r²SCAN predicts that AlSiY (P6_3/mmc) has an enthalpy of formation of -0.6 eV/atom.
r²SCAN predicts that HHf3N4 (P4mm) has an enthalpy of formation of -1.5 eV/atom.
HSE gives NaBi4Mg2O4F9 (C2/c) an enthalpy of formation of -2.5 eV/atom.
r²SCAN predicts that CaGe2Ni (Cmcm) has an enthalpy of formation of -0.6 eV/atom.